intermetallic Sc4Pt2Ga5 (P2/m, monoclinic)
functional: r²SCAN
average net Bader charge per Sc atom: 1.55 e
average net Bader charge per Pt atom: -1.60 e
average net Bader charge per Ga atom: -0.60 e